DFT results

NbTiCN (R3m, No. 160)
functional: DFT-r2SCAN
phonon contribution to the basal-plane electrical resistivity at room temperature: 19.66 μΩ cm
c-axis ρe-ph at room temperature: 33.80 μΩ cm
electron-phonon mass enhancement parameter λ: 0.734
electronic mean free path ℓ at room temperature: 3.838 nm